DFT results

compound, symmetry, system, method, result, measured
Hf2Zr5CN6, #8, (001) plane strained biaxially by +2.4%, PBEsol, longest Zr–X distance (X = first-shell neighbor) 2.379 Å; strain perpendicular to the (001) plane -1.623 %, -
InGa2AlO6, R3, -, PBEsol, Voigt–Reuss–Hill shear modulus 89.58 GPa; Young's modulus E in the Hill approximation 234.5 GPa; c11 363.0 GPa; c12 167.0 GPa; c13 120.6 GPa, -
CaSrSn2O6, #225, -, HSE06@PBE, "computed direct gap Eg,dir 3.384 eV", -
potassium hexafluorotitanate (K2TiF6), #164, -, r2SCAN, crystal density 3.090 g/cm^3; average nearest-neighbour interatomic distance 2.077 Å; unit cell dimension a 5.699 Å; lattice parameter c 4.586 Å; K-site bond length averaged over the 12 nearest neighbours 2.871 Å, "density = 3.012 g/cm³ (relative density), a = 5.71, c = 4.65 Å (trigonal)"
Co2RuNi, #65, -, PBEsol, average volume per atom 11.2 Å³/atom, -
lanthanum hexaboride (LaB6), #221, -, BLYP, enthalpy of formation -0.56 eV/atom, "formation enthalpy = -400.4 kJ/mol (298 K, solution calorimetry in Pt)"
Zn8S5Se3, #156, -, Stillinger-Weber (force field), average volume per atom 21.0 Å³/atom, -
Cr3Rh2Sn2, #194, -, PBE, largest local spin magnetic moment μ_spin 2.750 Bohr magnetons, -
PZT 50/50 (Pb2ZrTiO6), #123, -, PBE, harmonic average of the effective mass of holes over crystal directions 0.445 m0, -
In4As3P, #215, (001) plane strained biaxially by +2.4%, PW91, E_strain 6.748 meV per atom; mean in-plane normal stress in the tension-positive convention 1.601 GPa, -
PdNiSi, #216, -, r2SCAN, electronic density of states near the Fermi level (within about 0.2 eV) 0.558 states/eV per atom; Fermi velocity averaged over the Fermi surface 7.266 10⁵ m/s; c11 187.4 GPa; c12 159.1 GPa; c44 -7.62 GPa, -
RuRh, #221, -, PBE, average volume per atom 14.4 Å³/atom, -